Computed values

rev-vdW-DF2 predicts that RuH2(PF3)4* dissociation to RuH(PF3)4* + H* on O/Ru(0001) with 7.5 O atoms/nm² (slab area 1.59 × 10⁻¹⁴ cm² per cell) (remark: this method missed its lab check on clean surfaces' barriers; an adsorbed state may be short-lived; it may split as it lands) has an activation barrier from the adsorbed reactant of 0.53 eV.
DFT-PBEsol gives a single Co adatom on α-cristobalite SiO2(101) with 4.9 NH2 per nm² (adsorbed without reacting with the surface) (remark: the same calculation in r2SCAN+rVV10 missed its lab check; the surface is metastable, as it has a lower form) a binding energy against the free atom (positive if bound) of 2.31 eV.
PBEsol at r2SCAN's lattice gives the H interstitial complexed with Si-site Al (H_i–Al_Si) in zircon-type ZrSiO4 (charge 0, C1 symmetry, local vibrational mode: the 3rd highest of 4, a bend or wag of H across its bond to O, in a phonon gap) (remark: its lab check passed, but had no case like this) a harmonic wavenumber of 788 cm-1.
transition-state theory on rev-vdW-DF2//r2SCAN+rVV10 predicts that the reaction N-H* + Ti(NMe2)4 → N-Ti(NMe2)3* + HNMe2 (first ligand exchange) on (NH2 + H)/GaN(10-10) at a coverage of one NH2 on each surface Ga and one H on each surface N (simulation box cross-sectional area: 0.99 nm2) (remark: r2SCAN+rVV10 missed its lab check on barriers) has a log10 of the rate constant of crossing the barrier in s⁻¹ (from the adsorbed state, 100 °C) of 3.1, a log10 of the rate constant of crossing the barrier in s⁻¹ (from the adsorbed state, 200 °C) of 5.1, a log10 of the rate constant of crossing the barrier in s⁻¹ (from the adsorbed state, 300 °C) of 6.5 and a log10 of the rate constant of crossing the barrier in s⁻¹ (from the adsorbed state, 400 °C) of 7.4.
HSE06 ΔSCF on r2SCAN+rVV10 geometries predicts that a Si atom (in C4H12NSi; bonded to 2 H and N, and to O of the surface) of the adsorbed product of the step SiH2(NEt2)2 → SiH2(NEt2)* + NEt2* on clean monoclinic HfO2(-111) surface (areal coverage of 0.76 per square nanometer) (remark: its lab check passed, but had no case like this; the product may have lower forms) has a core-level Si 2p3/2 binding energy (from the vacuum level of the adsorbate-free surface, calibrated to one measured line) of 106.91 eV.
r2SCAN+rVV10 gives the reaction P-O + CH3OH → P-OCH3 + H-O of one molecule with one P-O bond in BPSG with an atomic ratio B:P:Si = 3:2:14 (modeled as Si28B6P4O75) (one 1.56 Å P–O bond chosen for a low transition state, attacked P bonded to 4 O, leaving O bonded to 1 P and 1 Si at 147° to the bond, with the molecule alongside before reaction) (remark: the glass is a bond-switching model) a Bader charge of the attacked P of 3.77 e, a Bader charge of the leaving O of -1.61 e, a Bader charge of the molecule's O of -1.17 e and a Bader charge of the transferred H of 0.61 e.
r2SCAN+rVV10//rev-vdW-DF2 gives SiBr3N(CH3)2* on tetragonal MoSi2(110) (Mo/Si termination) (remark: the same calculation in rev-vdW-DF2 missed its lab check; an adsorbate has partly split) an adsorption energy (negative if bound) of -2.14 eV and a formation energy (against CH4(g), NH3(g), SiH4(g), HBr(g) and H2(g)) of -2.99 eV.
HSE06 on r2SCAN geometries gives an In atom (bonded to 5 O; 3.95 Å from the defect) at interstitial H (charge -1; as H on metal; nearest metals In at 1.7 Å, Zn at 1.8 Å, In at 2.1 Å, In at 3.3 Å and In at 3.4 Å) in amorphous In-Zn mixed oxide with a molar In-to-Zn ratio of 2:1 (remark: such values missed their lab check, which had only other elements; a learned potential made the glass; usually not the lowest form at this charge) a quadrupole coupling C_Q of ¹¹⁵In of -261 MHz.
DFT (LDA) predicts that polar orthorhombic (Pca21) Hf0.5Zr0.5O2 with N on 1.56% of the anion sites and F on 1.56% of the anion sites (stress-free, one quasi-random Hf16Zr16O62NF cell, uniform polarization reversal with oxygen crossing the cation planes, through Pbcm) (remark: the same calculation in r2SCAN+rVV10 missed its lab check; real films switch at far lower fields) has an intrinsic coercive field from the path's steepest slope (forward) of 18.2 MV/cm and an intrinsic coercive field from the path's steepest slope (backward) of 18.4 MV/cm.
transition-state theory on rev-vdW-DF2//r2SCAN+rVV10 predicts that the etch step (*N)2(*NH)SiH + HF(g) → (*N)(*NH)SiHF + *NH (HF breaking the Si-N back bond (to *N)) on β-Si3N4(0001) with 6.0 Si-H and 6.0 NH per nm² (1.50 nm² cell) (remark: r2SCAN+rVV10 missed its lab check on barriers) has a log10 of the rate of crossing the barrier in s⁻¹ (from the gas at 1 Torr, per free site, 25 °C) of -6.6, a log10 of the rate of crossing the barrier in s⁻¹ (from the gas at 1 Torr, per free site, 250 °C) of -2.9, a log10 of the rate of crossing the barrier in s⁻¹ (from the gas at 1 Torr, per free site, 600 °C) of -0.9, a log10 of the rate constant of crossing the barrier in s⁻¹ (from the adsorbed state, 25 °C) of -4.0, a log10 of the rate constant of crossing the barrier in s⁻¹ (from the adsorbed state, 250 °C) of 2.8 and a log10 of the rate constant of crossing the barrier in s⁻¹ (from the adsorbed state, 600 °C) of 6.3.
DFT-HSE06 predicts that a near-interface Ge vacancy in SiO2/Si0.75Ge0.25(001) (Si0.75Ge0.25 pseudomorphic to Si) (4.7 Å deep in Si0.75Ge0.25 from interface 2, site coordinated by 1 Ge and 3 Si) (remark: one site in one model; one charge is only metastable; this method missed its lab check) has a vertical level above valence band of Si0.75Ge0.25 (charge +2 to +1) of -0.27 eV, a relaxation energy after the vertical transition (charge +2 to +1) of 0.13 eV, a vertical level above valence band of Si0.75Ge0.25 (charge +1 to +2) of -0.49 eV, a relaxation energy after the vertical transition (charge +1 to +2) of 0.10 eV and a mass-weighted displacement ΔQ between the charge states (+2/+1) of 2.8 amu^½ Å.
RPBE gives Ta/Al(111) (single adatom, 1.5% biaxial compression) (remark: the same calculation in r2SCAN+rVV10 missed its lab check on metal adatoms) an adsorption energy from the free atom (negative if bound) of -4.089 eV.
DD-PBE0 gives the Cl dopant at the O site of amorphous Ga-Zn-O with cation ratio Ga:Zn = 1:2 (remark: a learned potential made the glass; not checked against measurements; some of its traps are shallow in r2SCAN, and may ionise in a larger cell) a standard deviation over sites of the transition level (+1/-1) of 0.26 eV.
RPBE ΔSCF on r2SCAN+rVV10 geometries gives a C atom (bonded to 3 H and N; one of 6 alike) of intact adsorbed HfCp(NMe2)3 on pristine Ir(111) (areal coverage of 0.98 per square nanometer) (remark: not checked against measurements; partly dissociated, with a bond stretched by over 18%) a core-level C 1s binding-energy shift (relative to C bonded to 3 H and N in gaseous HfCp(NMe2)3, after adding the adsorbate-free surface's work function) of -0.38 eV.
TASK on r2SCAN geometries gives GaSb (F-43m) with Ge replacing 3.12% of the Sb atoms (5.5×10²⁰ cm⁻³) (non-SOC calculation, ordered array of charge-neutral dopants, undoped r2SCAN+rVV10 cell parameters) (remark: the same calculation in HSE06 missed its lab check) a theoretical change in the band gap on doping (between the host-like band edges) of -0.029 eV.
DFT-PBEsol gives monoclinic (P21/c) Hf0.5Zr0.5O2 with Al on 12.5% of the cation sites and compensating vacancies on 3.12% of the O sites (clamped to the polar phase's (001) plane at 0% biaxial strain, in its own lowest orientation, one quasi-random Hf14Zr14Al4O62 cell) (remark: not checked against measurements; a more distorted form of the stress-free polar phase is lower) an energy relative to the polar Pca21 film of -66.0 meV per formula unit.
HSE06 (partly with r2SCAN force constants) + T-matrix and Boltzmann transport gives O-site N (N_O) in c-indium oxide (-1 charge state, 1 × 10²⁰ defects per cm³, excluding phonon scattering by free carriers) (remark: the same calculation in r2SCAN missed its lab check on dopants that give free carriers; the defect's scattering is probably a little low) a mean phonon-defect scattering rate (0.5 THz) of 0.0034 ns⁻¹, a mean phonon-defect scattering rate (1 THz) of 0.053 ns⁻¹, a mean phonon-defect scattering rate (1.5 THz) of 0.28 ns⁻¹, a mean phonon-defect scattering rate (2 THz) of 0.97 ns⁻¹, a mean phonon-defect scattering rate (3 THz) of 6.4 ns⁻¹ and a mean phonon-defect scattering rate (4 THz) of 13 ns⁻¹.
rev-vdW-DF2 gives the elementary step I2* → 2 I* on CoSi2(110) with mixed Co/Si termination (remark: this method missed its lab check; no saddle, as the path falls straight to the products; a reactant or product has no intact minimum) an energy of the proposed path's top relative to the gas-phase reactant of -1.23 eV.
DFT-r2SCAN predicts that a regular Al-O bond near the interface of Al2O3 on cation-terminated In0.5Ga0.5As(001) (1.3 Å into the amorphous Al2O3 from interface 1, the upper cation-terminated (001) face of In0.5Ga0.5As against Al2O3, total charge 0, reaction: among the atoms of Al-O + HF, a step that breaks O-H, O-Al and O-Al and forms In-O and O-H) (remark: one path at one site in one model; a more direct path may be much lower; only H's modes are counted, with one too many at the saddle; not checked against measurements) has a zero-point correction to the forward barrier (with hydrogen) of -0.047 eV, a zero-point correction to the forward barrier (with deuterium) of -0.033 eV, a zero-point correction to the reverse barrier (with hydrogen) of -0.028 eV, a zero-point correction to the reverse barrier (with deuterium) of -0.020 eV, a zero-point correction to the reaction energy (with hydrogen) of -0.018 eV and a zero-point correction to the reaction energy (with deuterium) of -0.013 eV.
G0W0@ωB97X-D3(BJ)//ωB97X-D3(BJ) predicts that gaseous Au(PH3) (name: (phosphine)gold) (remark: not checked against measurements) has a binding energy of occupied level 1 (counted from the highest, with levels of like energy grouped) of 6.5 eV, a binding energy of occupied level 2 (counted from the highest, with levels of like energy grouped) of 9.5 eV, a binding energy of occupied level 3 (counted from the highest, with levels of like energy grouped) of 9.9 eV, a binding energy of occupied level 4 (counted from the highest, with levels of like energy grouped) of 10.5 eV, a binding energy of occupied level 5 (counted from the highest, with levels of like energy grouped) of 10.8 eV and a binding energy of occupied level 6 (counted from the highest, with levels of like energy grouped) of 13.3 eV.
harmonic transition-state theory on r2SCAN+rVV10//rev-vdW-DF2 predicts that bond scission SiH3N(CH3)2* → SiH2N(CH3)2* + H* on Ru/Si-terminated CsCl-structure RuSi(110) bearing 3.1 coadsorbed PF3 per nm² (slab area 0.97 × 10⁻¹⁴ cm² per cell) (remark: the same calculation in rev-vdW-DF2 missed its lab check on clean surfaces' barriers; may be too fast, as any rise to the separated fragments isn't counted) has a log10 of the forward rate constant in s⁻¹ (200 °C) of 11.0, a log10 of the forward rate constant in s⁻¹ (300 °C) of 11.5, a log10 of the forward rate constant in s⁻¹ (400 °C) of 11.8 and a log10 of the reaction probability per collision from the gas (300 °C, if the layer doesn't block it) of 0.0.
r2SCAN+rVV10 gives an isolated W adatom on Cu(111) with 25% Ni in the top layer (remark: the added element's arrangement is assumed) a distance to the nearest Ni atom (at its lowest site) of 2.19 Å, a height above the clean surface's outermost atom (at its lowest site) of 1.74 Å, a Bader charge (at its lowest site) of 0.34 e and a magnitude of its Hirshfeld spin moment (at its lowest site) of 2.72 μB.
HSE06 (partly with r2SCAN force constants) + T-matrix and Boltzmann transport gives Zr on B's site in BN in F-43m (neutral, 1 unpaired electron) (remark: the same calculation in r2SCAN missed its lab check; leaves out scattering by the defect's spin or reorientation; from a small supercell, whose images affect the defect strongly; the force constants are rough) a threshold defect concentration (lowering the lattice thermal conductivity at 300 K by 10%) of 2.1e+18 cm⁻³ and a threshold defect concentration (lowering the lattice thermal conductivity at 300 K by 50%) of 3.4e+19 cm⁻³.
HISS predicts that Y-site Co (Co_Y) in cubic yttrium oxide in Ia-3, No. 206 (yttrium site having 6 oxygen neighbours, mean distance 2.28 Å, excess of spin-up over spin-down worth 6 μB at charge +2 and 5 μB at charge +1, charge +1 relaxed to a metastable form) (remark: the same atoms are lower as another defect; the spin is unsure; a lower electronic state was found; the host also self-traps holes; such values missed their lab check) has a vertical photoionization energy (hole release from charge +2) of 2.56 eV.
r2SCAN+rVV10 predicts that W(CO)6 adsorbed on fluorinated rutile TiO2(110), with 5.2 terminal F and 5.2 bridging F per nm² (coverage 0.87 per nm², intact) (remark: the gap nearly closes, so it's sensitive to the cell and method; the surface is metastable, as it has a lower form) has a shortest nonbonded distance from adsorbate O to surface Ti of 3.84 Å.
r2SCAN ΔSCF on r2SCAN+rVV10 geometries predicts that a Si atom (in H8NSi3; bonded to 2 H and N, and to O of the surface) of reacted trisilylamine (split into H8NSi3 (on Cu and O) and H (on Cu)) on bare Cu2O (111) substrate (areal coverage of 0.81 per square nanometer) (remark: its lab check passed, but had no case like this; another termination may be more stable; the surface is metastable, as it has a lower form; other products may be lower) has a core-level Si 2p3/2 binding energy (from the vacuum level of the adsorbate-free surface, calibrated to one measured line) of 106.73 eV.
DFT-r2SCAN gives Al-site Mg complexed with O-site Cl (Mg_Al–Cl_O) in corundum (alumina) (in the q = 0 charge state) (remark: such values missed their lab check) an initial-state O 1s binding-energy shift from the perfect crystal (one atom 3.6 Å from the defect's centre) of 0.11 eV, an initial-state O 1s binding-energy shift from the perfect crystal (one atom 3.8 Å from the defect's centre) of 0.15 eV, an initial-state O 1s binding-energy shift from the perfect crystal (one atom 4.7 Å from the defect's centre) of 0.34 eV and an initial-state O 1s binding-energy shift from the perfect crystal (one atom 5.0 Å from the defect's centre) of -0.23 eV.
DFT-r2SCAN predicts that an O atom (bonded to 3 Ga; to 1 In and 3 Ga without the defect; 3.71 Å from the defect) at an O vacancy with one H 4.3 Å away (charge +1; as H on metal; the missing O was bonded to 3 Ga and 1 Zn; the metals nearest to the vacant site are Ga at 2.1 Å, Zn at 2.2 Å, Ga at 2.4 Å, Ga at 2.5 Å and Ga at 3.1 Å) in amorphous InGaZnO4 of low density (5.53 g/cm³) (remark: not checked against measurements; a learned potential made the glass; the structure isn't a minimum in HSE06; without the cell's charged background, about 0.2 eV higher per unit of positive charge; with the core hole its sign may differ) has an initial-state O 1s binding-energy shift (relative to its element's mean in the defect-free film) of -0.42 eV and an initial-state O 1s binding-energy shift (relative to the same atom without the defect) of -0.57 eV.
RPBE on r2SCAN geometries predicts that W diffusion via vacancies in RhAl (rhodium aluminide) in Pm-3m, No. 221 (Al-site substitutional–vacancy pair, vacancy also on the Al site) (remark: not checked against measurements; activation energies built on it missed their lab check) has a migration barrier (in all three dimensions) of 3.23 eV and a top of the highest hop in which the guest moves (above the lowest guest-vacancy pair) of 3.23 eV.
optB88-vdW//rev-vdW-DF2 predicts that Rh(100) with adsorbed Rh(CH2CHCH)(CO)2 (remark: the same calculation in rev-vdW-DF2 missed its lab check) has a formation energy (against Rh(s), CH4(g), H2O(g) and H2(g)) of 4.10 eV.
RPBE predicts that In migration along a Σ3 [1-10](112) symmetric tilt boundary of bcc-Mo (remark: the same calculation in r2SCAN missed its lab check) has an activation energy including any defect formation (along [1-10]) of 3.51 eV, an activation energy including any defect formation (along [11-1]) of 3.29 eV, an activation energy in the easiest direction minus the bulk's of -0.37 eV and an activation energy in the easiest direction minus the bulk's, plus the segregation energy of -0.58 eV.
r2SCAN on HSE06 geometries gives O-site S complexed with O-site C (S_O–C_O) in beta-gallium oxide in C2/m, No. 12 (charge +1, spin 1/2, on the O site with 3 Ga at a mean 1.91 Å and the O site with 3 Ga at a mean 1.91 Å, about C1 symmetry, nucleus: C with 1 S at 1.75 Å and 2 Ga at 1.94 to 2.02 Å, part of the defect and with the most spin) (remark: this charge is never the stable one; in a test radical the isotropic part was over 25% off the all-electron value) an isotropic ¹³C hyperfine coupling a of 142 MHz and an axial ¹³C hyperfine coupling b (A∥ = a + 2b) of 62.1 MHz.